Calculated properties

Sr3SnHf2O9 (P4/mmm, no. 123), at 1.5 GPa / DFT (r2SCAN) (remark: doubtful: two programs disagree under PBEsol) / harmonic mean of the directional hole effective masses 1.320 mₑ